DFT results

monoclinic Hf2TiSnS8 in Cm, (100) in-plane biaxial strain of +3% by PBE+D3(BJ) -> cell parameter a 13.02 Å, b-axis lattice constant 3.668 Å, lattice parameter c 12.80 Å, ρ_calc 4.906 g/cc, mean nearest-neighbor separation 2.511 Å, shortest Ti nearest-neighbour distance 2.395 Å
orthorhombic GeSiO4 in Cmmm, uniaxial strain ∥ [100]: +1% by PBE0 -> calculated smallest direct gap 5.625 eV
orthorhombic KCoHfF7 in Cmcm by PBE+U -> cell parameter a 6.569 Å, b-axis lattice constant 10.74 Å, lattice parameter c 8.203 Å
rhombohedral ZnSnH6 in R-3m, at p = 20 GPa by PBE -> density of states within about 0.2 eV of the Fermi energy 0.151 states/eV per atom